DFT results

Q: What does DFT-r2SCAN give for AgAsGa2Te2 (No. 119)?
A: The formation energy from the elements is -0.3 eV per atom.

Task: estimate the DFT-r2SCAN result for cubic Mg$_{2}$Si (Fm$\bar{3}$m, cubic) (biaxially strained by +1% in the (001) plane).
Answer: lowest zone-centre optic mode frequency (negative when imaginary) 256.7 cm⁻¹